Compound; System; Functional; Remark; 298 K activation enthalpy for the singlet channel measured from the separated-reactant asymptote [kJ/mol]
the gas-phase reaction Hf(CH3)2Cp2 + cyclo[NHSiH2NHSiH2] → Hf(NHSiH2NHSiH2(cyclo[CHCHCHCHCH]))(CH3)2Cp; "second reactant: a molecular model of a silazane ring of two Si; surface modeled: silicon nitride"; PW6B95-D3(BJ)//ωB97X-D3(BJ); "not checked against measurements; another of the model's groups binds in the highest saddle, which may lie too low; a structure keeps a stray imaginary mode; part of the path wasn't followed, so the barrier may be higher"; 75.7